{"formula": "Sb2S3", "sg": "#166", "case": "2D form, 3-layer-thick film", "xc": "MACE-MPA-0+D3(BJ) (machine-learned potential)", "cleavage energy [J/m2]": 0.3}
{"formula": "TiTaSi4(010) slab", "sg": "#38", "case": "3.6 Å thick layer", "xc": "DFT (PBE)", "surface energy [J/m2]": 2.0}
{"formula": "cuprite (Cu2O)", "case": "F_O, 1 out of 8", "xc": "r2SCAN meta-GGA", "substitution energy [eV]": 1.3}
{"formula": "SnGeSb2", "sg": "R3m", "case": "(11-20) surface, 9.7 Å film", "xc": "DFT (PBE)", "surface energy [J/m2]": 0.3}